Calculated properties

Compound	Symmetry	Functional	Calculated lowest direct bandgap [eV]	Calculated Eg (with SOC) [eV]
HfSn3O8	P2/c	HSE06 hybrid DFT	3.94	3.89